Relaxed structures from a DFT study of cyclo[C(CH2CH3)(O)CHCHCHCH] adsorbed on Ir(100)

They can include metastable forms and reference structures, such as a clean host or a free molecule. Learned potentials proposed many of the starting structures, and made any amorphous part.

A slab (C7H9Ir80O), relaxed in rev-vdW-DF2 with the first 48 atoms held:
97
Lattice="10.9144 0 0 0 10.9144 0 0 0 27.5" pbc="T T F"
Ir 0 0 6
Ir 2.729 0 6
Ir 5.457 0 6
Ir 8.186 0 6
Ir 0 2.729 6
Ir 2.729 2.729 6
Ir 5.457 2.729 6
Ir 8.186 2.729 6
Ir 0 5.457 6
Ir 2.729 5.457 6
Ir 5.457 5.457 6
Ir 8.186 5.457 6
Ir 0 8.186 6
Ir 2.729 8.186 6
Ir 5.457 8.186 6
Ir 8.186 8.186 6
Ir 1.364 1.364 7.929
Ir 4.093 1.364 7.929
Ir 6.822 1.364 7.929
Ir 9.55 1.364 7.929
Ir 1.364 4.093 7.929
Ir 4.093 4.093 7.929
Ir 6.822 4.093 7.929
Ir 9.55 4.093 7.929
Ir 1.364 6.822 7.929
Ir 4.093 6.822 7.929
Ir 6.822 6.822 7.929
Ir 9.55 6.822 7.929
Ir 1.364 9.55 7.929
Ir 4.093 9.55 7.929
Ir 6.822 9.55 7.929
Ir 9.55 9.55 7.929
Ir 0 0 9.859
Ir 2.729 0 9.859
Ir 5.457 0 9.859
Ir 8.186 0 9.859
Ir 0 2.729 9.859
Ir 2.729 2.729 9.859
Ir 5.457 2.729 9.859
Ir 8.186 2.729 9.859
Ir 0 5.457 9.859
Ir 2.729 5.457 9.859
Ir 5.457 5.457 9.859
Ir 8.186 5.457 9.859
Ir 0 8.186 9.859
Ir 2.729 8.186 9.859
Ir 5.457 8.186 9.859
Ir 8.186 8.186 9.859
Ir 1.364 1.363 11.804
Ir 4.114 1.365 11.834
Ir 6.822 1.351 11.836
Ir 9.529 1.365 11.834
Ir 1.364 4.097 11.805
Ir 4.102 4.08 11.825
Ir 6.822 4.091 11.821
Ir 9.541 4.08 11.825
Ir 1.364 6.817 11.809
Ir 4.087 6.821 11.803
Ir 6.822 6.829 11.808
Ir 9.556 6.821 11.803
Ir 1.364 9.549 11.809
Ir 4.095 9.557 11.817
Ir 9.548 9.557 11.817
Ir 6.822 9.555 11.853
Ir 0.023 2.729 13.636
Ir 2.705 2.729 13.636
Ir 0.004 5.458 13.635
Ir 2.725 5.458 13.635
Ir 5.453 5.468 13.625
Ir 8.19 5.468 13.626
Ir 5.438 8.144 13.634
Ir 8.205 8.144 13.634
Ir 0.007 8.184 13.632
Ir 2.722 8.184 13.632
Ir 0.02 10.91 13.632
Ir 2.708 10.91 13.632
Ir 5.39 2.749 13.699
Ir 8.253 2.75 13.699
Ir 5.41 0.002 13.776
Ir 8.233 0.002 13.776
O 6.822 2.638 15.243
C 6.079 10.088 15.731
C 7.565 10.088 15.732
C 5.621 0.54 15.82
C 8.022 0.541 15.821
C 6.822 1.453 16.091
H 5.512 9.238 16.122
H 8.132 9.239 16.123
H 4.667 0.797 16.288
H 8.976 0.797 16.288
C 6.821 1.994 17.529
H 5.936 2.644 17.629
H 7.706 2.644 17.629
H 5.933 0.272 18.547
H 7.711 0.275 18.55
C 6.821 0.918 18.613
H 6.818 1.383 19.608

A slab (C7H9Ir80O), relaxed in rev-vdW-DF2 with the first 48 atoms held:
97
Lattice="10.9144 0 0 0 10.9144 0 0 0 27.5" pbc="T T F"
Ir 0 0 6
Ir 2.729 0 6
Ir 5.457 0 6
Ir 8.186 0 6
Ir 0 2.729 6
Ir 2.729 2.729 6
Ir 5.457 2.729 6
Ir 8.186 2.729 6
Ir 0 5.457 6
Ir 2.729 5.457 6
Ir 5.457 5.457 6
Ir 8.186 5.457 6
Ir 0 8.186 6
Ir 2.729 8.186 6
Ir 5.457 8.186 6
Ir 8.186 8.186 6
Ir 1.364 1.364 7.929
Ir 4.093 1.364 7.929
Ir 6.822 1.364 7.929
Ir 9.55 1.364 7.929
Ir 1.364 4.093 7.929
Ir 4.093 4.093 7.929
Ir 6.822 4.093 7.929
Ir 9.55 4.093 7.929
Ir 1.364 6.822 7.929
Ir 4.093 6.822 7.929
Ir 6.822 6.822 7.929
Ir 9.55 6.822 7.929
Ir 1.364 9.55 7.929
Ir 4.093 9.55 7.929
Ir 6.822 9.55 7.929
Ir 9.55 9.55 7.929
Ir 0 0 9.859
Ir 2.729 0 9.859
Ir 5.457 0 9.859
Ir 8.186 0 9.859
Ir 0 2.729 9.859
Ir 2.729 2.729 9.859
Ir 5.457 2.729 9.859
Ir 8.186 2.729 9.859
Ir 0 5.457 9.859
Ir 2.729 5.457 9.859
Ir 5.457 5.457 9.859
Ir 8.186 5.457 9.859
Ir 0 8.186 9.859
Ir 2.729 8.186 9.859
Ir 5.457 8.186 9.859
Ir 8.186 8.186 9.859
Ir 1.351 1.373 11.824
Ir 4.092 1.358 11.802
Ir 6.829 1.367 11.818
Ir 9.551 1.385 11.835
Ir 1.362 4.093 11.821
Ir 4.1 4.093 11.807
Ir 9.537 4.093 11.837
Ir 1.351 6.813 11.824
Ir 4.093 6.828 11.802
Ir 6.828 6.819 11.817
Ir 9.551 6.801 11.834
Ir 1.369 9.55 11.804
Ir 4.088 9.55 11.809
Ir 6.82 9.55 11.81
Ir 9.548 9.55 11.804
Ir 6.827 4.093 11.854
Ir 2.739 2.725 13.625
Ir 5.415 2.709 13.633
Ir 2.739 5.461 13.625
Ir 5.415 5.477 13.633
Ir 0.001 8.209 13.636
Ir 2.729 8.189 13.635
Ir 5.455 8.192 13.632
Ir 8.182 8.206 13.632
Ir 0.001 10.891 13.636
Ir 2.73 10.911 13.635
Ir 5.455 10.908 13.632
Ir 8.182 10.895 13.633
Ir 0.021 2.659 13.699
Ir 0.021 5.526 13.697
Ir 8.185 2.682 13.781
Ir 8.185 5.504 13.778
O 10.832 4.093 15.235
C 7.373 3.351 15.742
C 7.37 4.835 15.74
C 8.74 2.897 15.826
C 8.736 5.297 15.822
H 6.524 2.782 16.132
C 9.653 4.099 16.09
H 6.52 5.402 16.128
H 9.002 1.944 16.292
H 8.983 6.256 16.281
H 1.095 5.202 17.206
C 10.176 4.08 17.536
H 10.686 3.113 17.683
H 10.655 6.211 17.758
C 0.218 5.226 17.866
H 9.302 4.089 18.21
H 0.568 5.14 18.904

A slab (C7H9Ir80O), relaxed in rev-vdW-DF2 with the first 48 atoms held:
97
Lattice="10.9144 0 0 0 10.9144 0 0 0 27.5" pbc="T T F"
Ir 0 0 6
Ir 2.729 0 6
Ir 5.457 0 6
Ir 8.186 0 6
Ir 0 2.729 6
Ir 2.729 2.729 6
Ir 5.457 2.729 6
Ir 8.186 2.729 6
Ir 0 5.457 6
Ir 2.729 5.457 6
Ir 5.457 5.457 6
Ir 8.186 5.457 6
Ir 0 8.186 6
Ir 2.729 8.186 6
Ir 5.457 8.186 6
Ir 8.186 8.186 6
Ir 1.364 1.364 7.929
Ir 4.093 1.364 7.929
Ir 6.822 1.364 7.929
Ir 9.55 1.364 7.929
Ir 1.364 4.093 7.929
Ir 4.093 4.093 7.929
Ir 6.822 4.093 7.929
Ir 9.55 4.093 7.929
Ir 1.364 6.822 7.929
Ir 4.093 6.822 7.929
Ir 6.822 6.822 7.929
Ir 9.55 6.822 7.929
Ir 1.364 9.55 7.929
Ir 4.093 9.55 7.929
Ir 6.822 9.55 7.929
Ir 9.55 9.55 7.929
Ir 0 0 9.859
Ir 2.729 0 9.859
Ir 5.457 0 9.859
Ir 8.186 0 9.859
Ir 0 2.729 9.859
Ir 2.729 2.729 9.859
Ir 5.457 2.729 9.859
Ir 8.186 2.729 9.859
Ir 0 5.457 9.859
Ir 2.729 5.457 9.859
Ir 5.457 5.457 9.859
Ir 8.186 5.457 9.859
Ir 0 8.186 9.859
Ir 2.729 8.186 9.859
Ir 5.457 8.186 9.859
Ir 8.186 8.186 9.859
Ir 1.374 1.369 11.826
Ir 6.826 1.36 11.817
Ir 9.556 1.356 11.805
Ir 1.365 4.09 11.829
Ir 4.087 4.099 11.84
Ir 9.544 4.094 11.803
Ir 1.374 6.812 11.824
Ir 4.095 6.821 11.829
Ir 6.816 6.812 11.826
Ir 9.547 6.827 11.807
Ir 6.83 9.544 11.805
Ir 9.553 9.547 11.809
Ir 1.359 9.553 11.807
Ir 4.092 9.556 11.803
Ir 4.099 1.388 11.855
Ir 6.797 4.087 11.855
Ir 8.225 2.722 13.627
Ir 10.906 2.724 13.635
Ir 8.193 5.459 13.641
Ir 10.873 5.463 13.628
Ir 2.722 8.227 13.628
Ir 5.462 8.194 13.635
Ir 8.187 8.183 13.636
Ir 10.912 8.188 13.635
Ir 0.003 10.913 13.636
Ir 2.727 10.907 13.641
Ir 5.464 10.875 13.627
Ir 8.194 10.906 13.633
Ir 2.731 2.746 13.723
Ir 5.495 2.691 13.683
Ir 2.675 5.511 13.743
Ir 5.439 5.455 13.724
O 5.471 2.713 15.622
C 3.073 3.366 15.751
C 2.459 4.711 15.798
C 4.819 5.111 15.751
C 3.475 5.726 15.799
C 4.558 3.626 16.169
H 1.444 4.878 16.164
H 3.308 6.741 16.166
H 2.578 2.587 16.349
H 5.599 5.605 16.35
C 4.726 3.457 17.701
H 4.545 2.39 17.912
H 5.792 3.643 17.913
H 2.781 4.137 18.452
H 4.036 5.398 18.453
C 3.854 4.324 18.605
H 4.078 4.101 19.658

A slab (C7H9Ir80O), relaxed in rev-vdW-DF2 with the first 48 atoms held:
97
Lattice="10.9144 0 0 0 10.9144 0 0 0 27.5" pbc="T T F"
Ir 0 0 6
Ir 2.729 0 6
Ir 5.457 0 6
Ir 8.186 0 6
Ir 0 2.729 6
Ir 2.729 2.729 6
Ir 5.457 2.729 6
Ir 8.186 2.729 6
Ir 0 5.457 6
Ir 2.729 5.457 6
Ir 5.457 5.457 6
Ir 8.186 5.457 6
Ir 0 8.186 6
Ir 2.729 8.186 6
Ir 5.457 8.186 6
Ir 8.186 8.186 6
Ir 1.364 1.364 7.929
Ir 4.093 1.364 7.929
Ir 6.822 1.364 7.929
Ir 9.55 1.364 7.929
Ir 1.364 4.093 7.929
Ir 4.093 4.093 7.929
Ir 6.822 4.093 7.929
Ir 9.55 4.093 7.929
Ir 1.364 6.822 7.929
Ir 4.093 6.822 7.929
Ir 6.822 6.822 7.929
Ir 9.55 6.822 7.929
Ir 1.364 9.55 7.929
Ir 4.093 9.55 7.929
Ir 6.822 9.55 7.929
Ir 9.55 9.55 7.929
Ir 0 0 9.859
Ir 2.729 0 9.859
Ir 5.457 0 9.859
Ir 8.186 0 9.859
Ir 0 2.729 9.859
Ir 2.729 2.729 9.859
Ir 5.457 2.729 9.859
Ir 8.186 2.729 9.859
Ir 0 5.457 9.859
Ir 2.729 5.457 9.859
Ir 5.457 5.457 9.859
Ir 8.186 5.457 9.859
Ir 0 8.186 9.859
Ir 2.729 8.186 9.859
Ir 5.457 8.186 9.859
Ir 8.186 8.186 9.859
Ir 1.373 1.359 11.805
Ir 4.096 1.362 11.809
Ir 6.816 1.367 11.807
Ir 9.549 1.37 11.802
Ir 1.369 4.089 11.817
Ir 4.099 4.085 11.805
Ir 6.831 4.098 11.826
Ir 4.087 6.823 11.803
Ir 6.823 6.82 11.83
Ir 9.545 6.827 11.84
Ir 1.36 9.541 11.826
Ir 6.831 9.54 11.825
Ir 9.552 9.549 11.829
Ir 4.09 9.555 11.807
Ir 9.556 4.117 11.855
Ir 1.341 6.816 11.854
Ir 0.005 0.008 13.634
Ir 5.455 0.003 13.635
Ir 8.18 0.042 13.628
Ir 0.007 2.689 13.627
Ir 2.736 2.721 13.634
Ir 5.46 2.727 13.636
Ir 8.184 2.721 13.64
Ir 2.768 5.45 13.627
Ir 5.449 5.452 13.635
Ir 2.736 8.187 13.64
Ir 5.416 8.192 13.628
Ir 2.73 10.911 13.636
Ir 0.039 5.418 13.684
Ir 8.188 5.476 13.721
Ir 8.13 8.242 13.747
Ir 10.896 8.183 13.719
O 0.015 5.438 15.625
C 8.535 6.094 15.746
C 10.276 7.842 15.743
C 7.917 7.436 15.805
C 8.931 8.453 15.803
C 10.021 6.355 16.164
H 6.903 7.599 16.173
H 8.765 9.467 16.173
H 8.045 5.311 16.344
H 0.142 8.346 16.329
C 10.129 6.218 17.704
H 1.326 5.71 17.773
H 9.773 5.205 17.957
H 1.005 7.433 18.076
C 0.628 6.414 18.248
H 9.426 6.931 18.167
H 0.646 6.235 19.332
